r²SCAN+rVV10 predicts that wurtzite AlN containing 8.33 at.% lutetium relative to total cations ((0001) film, +1% biaxial strain, Al44Lu4N48 SQS cell, homogeneous polarization switching via the h-BN-like structure) (remark: not checked against measurements) has an energy barrier for polarization reversal of 328.3 meV per formula unit, an energy offset of the reversed-polarization state from the starting state, without dopant migration of 0.3 meV per formula unit and a spontaneous polarization Ps (half the switched charge along c) of 123.1 μC/cm². r²SCAN gives polar o-HfO2 co-doped on the cation sublattice with Lu (12.5%) and Ta (12.5%) (zero external stress, single Hf24Lu4Ta4O64 SQS cell, lowest-lying free (unconstrained) switching path found, 32-f.u. cell) (remark: not checked against measurements) an energy barrier for polarization reversal of 55.0 meV per formula unit. HSE06 on r²SCAN+rVV10 geometries predicts that polar orthorhombic (Pca21) ZrO2 with Gd on 6.25% of the cation sites, Ti on 3.12% of the cation sites and compensating vacancies on 1.56% of the O sites (stress-free, one quasi-random Zr29Gd2TiO63 cell, uniform polarization reversal through the tetragonal structure) (remark: not checked against measurements) has an energy barrier for polarization reversal of 20.4 meV per formula unit. r²SCAN+rVV10 predicts that Sn-substituted Pca2₁ HfO2, 12.5% of cation sites (cell relaxed to zero stress, single Hf28Sn4O64 SQS, all units switched together via the tetragonal structure) (remark: not checked against measurements; the tetragonal structure is no minimum here, so the path may pass by others) has an energy barrier for polarization reversal of 78.3 meV per formula unit, an energy offset of the reversed-polarization state from the starting state, without dopant migration of 0.2 meV per formula unit and a spontaneous polarization Ps (half the switched charge along c) of 51.0 μC/cm². r²SCAN+rVV10 gives Mg-doped polar orthorhombic Hf0.5Zr0.5O2 (Pca2₁) with Mg on 3.12% of cation sites and charge-compensating vacancies on 1.56% of O sites ((111) epitaxial film, biaxial strain of -1%, alloy modelled by one Zr16Hf15MgO63 SQS, spatially uniform switching by oxygen transit through the metal planes, via Pbcm) (remark: not checked against measurements) an energy barrier for polarization reversal of 139.4 meV per formula unit, an energy offset of the reversed-polarization state from the starting state, without dopant migration of 1.1 meV per formula unit, a spontaneous polarization Ps (half the switched charge along c) of 65.4 μC/cm² and a Ps along the film normal of 38.6 μC/cm². HSE06 on r²SCAN+rVV10 geometries gives wurtzite Al0.83Sc0.17N with La on 8.33% of the cation sites (stress-free, one quasi-random Al36Sc8La4N48 cell, lowest unconstrained path found for polarization reversal in 48 formula units) (remark: not checked against measurements) an energy barrier for polarization reversal of 50.5 meV per formula unit. r²SCAN+rVV10 predicts that wurtzite-type ZnO with sodium substituted on 16.7% and aluminum on 16.7% of the cation sites (zero external stress, single Zn32Na8Al8O48 SQS cell, lowest-lying free (unconstrained) switching path found, 48-f.u. cell) (remark: not checked against measurements) has an energy barrier for polarization reversal of 42.0 meV per formula unit. LDA predicts that wurtzite Al0.67Sc0.33N containing 8.33 at.% gadolinium relative to total cations (zero pressure, single Al28Sc16Gd4N48 SQS realization, uniform (no nucleation or domain walls) switching through the layered hexagonal structure) (remark: not checked against measurements) has an energy barrier for polarization reversal of 67.3 meV per formula unit and an energy offset of the reversed-polarization state from the starting state, without dopant migration of 5.2 meV per formula unit. LDA gives polar orthorhombic (Pca21) Hf0.5Zr0.5O2 ((111) epitaxial film, biaxial strain of +2%, alloy modelled by one Hf16Zr16O64 SQS, spatially uniform switching by oxygen transit through the metal planes, via Pbcm) (remark: not checked against measurements) an energy barrier for polarization reversal of 168.3 meV per formula unit and a spontaneous polarization Ps (half the switched charge along c) of 69.7 μC/cm². r²SCAN predicts that Y-doped polar orthorhombic ZrO2 (Pca2₁) with Y on 6.25% of cation sites and charge-compensating vacancies on 1.56% of O sites ((001) film biaxially strained by -2%, one Zr30Y2O63 SQS, P reversal in 32 f.u., lowest path found, path unconstrained) (remark: not checked against measurements) has an energy barrier for polarization reversal of 26.3 meV per formula unit. r²SCAN+rVV10 gives W-substituted orthorhombic Pca2_1 Hf0.5Zr0.5O2 (W on 6.25% of cation sites) compensated by vacancies on 3.12% of cation sites (zero external stress, single Zr15Hf14W2O64 SQS cell, concerted ferroelectric switching by O migration across the cation layers via Pbcm) (remark: not checked against measurements) an energy barrier for polarization reversal of 143.6 meV per formula unit, an energy offset of the reversed-polarization state from the starting state, without dopant migration of 3.6 meV per formula unit and a spontaneous polarization Ps (half the switched charge along c) of 67.2 μC/cm². LDA predicts that polar orthorhombic (Pca21) HfO2 ((001) film, -2% biaxial strain, homogeneous switching via the tetragonal phase) (remark: not checked against measurements) has an energy barrier for polarization reversal of 80.6 meV per formula unit and a spontaneous polarization Ps (half the switched charge along c) of 62.2 μC/cm². r²SCAN gives Sm-doped polar orthorhombic HfO2 (Pca2₁) with Sm on 6.25% of cation sites and charge-compensating vacancies on 1.56% of O sites (cell relaxed to zero stress, single Hf30Sm2O63 SQS, all units switched together via the tetragonal structure) (remark: not checked against measurements; the tetragonal structure is distorted) an energy barrier for polarization reversal of 70.7 meV per formula unit, an energy offset of the reversed-polarization state from the starting state, without dopant migration of 28.6 meV per formula unit and a spontaneous polarization Ps (half the switched charge along c) of 47.0 μC/cm². r²SCAN+rVV10 gives Ti-substituted Pca2₁ HfO2, 6.25% of cation sites ((111) film biaxially strained by 0%, one Hf30Ti2O64 SQS, P reversal in 32 f.u., lowest path found, path unconstrained) (remark: not checked against measurements) an energy barrier for polarization reversal of 51.1 meV per formula unit. LDA gives polar o-HfO2 co-doped on the cation sublattice with Y (3.12%) and Nb (3.12%) (zero external stress, single Hf30YNbO64 SQS cell, concerted ferroelectric switching by O migration across the cation layers via Pbcm) (remark: not checked against measurements) an energy barrier for polarization reversal of 158.1 meV per formula unit, an energy offset of the reversed-polarization state from the starting state, without dopant migration of 0.3 meV per formula unit and a spontaneous polarization Ps (half the switched charge along c) of 67.3 μC/cm². LDA gives polar o-Hf0.5Zr0.5O2 co-doped on the cation sublattice with Ga (12.5%) and Nb (12.5%) (cell relaxed to zero stress, single Hf12Zr12Ga4Nb4O64 SQS, all units switched together via the tetragonal structure) (remark: not checked against measurements; the tetragonal structure is distorted) an energy barrier for polarization reversal of 17.6 meV per formula unit, an energy offset of the reversed-polarization state from the starting state, without dopant migration of -6.7 meV per formula unit and a spontaneous polarization Ps (half the switched charge along c) of 44.2 μC/cm². r²SCAN gives wurtzite-type GaN with zinc substituted on 12.5% and zirconium on 12.5% of the cation sites (zero external stress, single Ga36Zn6Zr6N48 SQS cell, lowest-lying free (unconstrained) switching path found, 48-f.u. cell) (remark: not checked against measurements) an energy barrier for polarization reversal of 86.8 meV per formula unit. LDA predicts that Cd-doped polar orthorhombic Hf0.5Zr0.5O2 (Pca2₁) with Cd on 3.12% of cation sites and charge-compensating vacancies on 1.56% of O sites (zero external stress, single Zr16Hf15CdO63 SQS cell, lowest-lying free (unconstrained) switching path found, 32-f.u. cell) (remark: not checked against measurements) has an energy barrier for polarization reversal of 39.1 meV per formula unit. LDA predicts that Si-substituted Pca2₁ ZrO2, 6.25% of cation sites (σ = 0, one Zr30Si2O64 SQS supercell, coherent polarization reversal with polar/spacer layer exchange) (remark: not checked against measurements) has an energy barrier for polarization reversal of 12.1 meV per formula unit, an energy offset of the reversed-polarization state from the starting state, without dopant migration of 0.0 meV per formula unit and a spontaneous polarization Ps (half the switched charge along c) of 43.5 μC/cm². HSE06 on r²SCAN+rVV10 geometries gives Zn-doped polar orthorhombic ZrO2 (Pca2₁) with Zn on 6.25% of cation sites and charge-compensating vacancies on 3.12% of O sites (zero external stress, single Zr30Zn2O62 SQS cell, concerted ferroelectric switching by O migration across the cation layers via Pbcm) (remark: not checked against measurements; includes an atom's hop to another site) an energy barrier for polarization reversal of 159.0 meV per formula unit. PBEsol predicts that wurtzite GaN with B on 8.33% of the cation sites ((0001) film at -3% biaxial strain, one quasi-random Ga44B4N48 cell, lowest unconstrained path found for polarization reversal in 48 formula units) (remark: not checked against measurements) has an energy barrier for polarization reversal of 124.2 meV per formula unit. LDA gives wurtzite Al0.83Sc0.17N containing 12.5 at.% indium relative to total cations (zero pressure, single Al34Sc8In6N48 SQS realization, uniform (no nucleation or domain walls) switching through the layered hexagonal structure) (remark: not checked against measurements) an energy barrier for polarization reversal of 158.2 meV per formula unit, an energy offset of the reversed-polarization state from the starting state, without dopant migration of 2.7 meV per formula unit and a spontaneous polarization Ps (half the switched charge along c) of 122.8 μC/cm². LDA gives Pca21-phase ZrO2 in which Si fills adjacent cation planes normal to b in turn, on 6.25% of the cation sites (Zr30Si2O64 cell at zero stress, most favorable ferroelectric switching path found without constraints in 32 formula units) (remark: not checked against measurements) an energy barrier for polarization reversal of 43.1 meV per formula unit. PBEsol predicts that polar orthorhombic (Pca21) HfO2 with Pb on 6.25% of the cation sites and compensating vacancies on 3.12% of the O sites (stress-free, one quasi-random Hf30Pb2O62 cell, uniform polarization reversal with the polar and spacer layers swapping roles) (remark: not checked against measurements) has an energy barrier for polarization reversal of 77.0 meV per formula unit, an energy offset of the reversed-polarization state from the starting state, without dopant migration of 55.1 meV per formula unit and a spontaneous polarization Ps (half the switched charge along c) of 47.6 μC/cm².